formula, space group, method, remark, mixing energy relative to SnO and CuO in the P4/nmm structure [meV atom⁻¹]
CuSnO2, P4mm, TM, doubtful: it includes the strain energy of another functional's geometry, 52.62